DFT results

DFT-LDA gives Cd2Si2P3Sb (space group C2) a conduction-band effective mass of 0.20 m0.

r2SCAN+D3(BJ)-ATM gives SrMgO₂ (space group P4/mmm, #123) a conduction-band effective mass of 0.31 m0.

r²SCAN predicts that Pb2SnCl6 (space group R-3m) has a conduction-band effective mass of 0.64 m0.

GGA-PBEsol predicts that MgCdZnS₃ (space group P1, #1) has a conduction-band effective mass of 0.19 m0.